Computed values

F-covered Nb(110) at a coverage of 26.1 F atoms/nm², starting from the clean surface, cell area 0.92 nm² | r2SCAN+rVV10 (remark: a rebuilt layer, which a real surface needn't reach; from a provisional projection) | ⟨ICOHP⟩ of intact Nb–Nb back bonds, before modification, surface Nb sites taking up 3 added F: -2.13 eV | avg. ICOHP (Nb–Nb back bonds, intact), after modification, surface Nb bound to 3 added F: -1.86 eV